Simulation summary

r²SCAN+rVV10 gives the trimethylsilane molecule on a clean Al(111) surface (coverage 0.91 × 10¹⁴ cm⁻², molecular state) a deformation energy of the surface of 0.00 eV, a deformation energy of the adsorbate of 0.04 eV, an interaction energy of the deformed adsorbate and surface of -0.43 eV and a nonlocal dispersion term of the adsorption energy of -0.26 eV. r²SCAN+rVV10//rev-vdW-DF2 predicts that the reaction PtF6(g) + 3/2 CH3OH(g) → Pt(s) + 3/2 CO(g) + 6 HF(g) (remark: this method missed its lab check, putting depositions too far uphill) has an electronic reaction energy of -6.09 eV, a reaction free energy with each gas at 1 bar (200 °C) of -9.65 eV, a reaction free energy with each gas at 1 bar (300 °C) of -10.34 eV and a reaction free energy with each gas at 1 bar (400 °C) of -11.02 eV.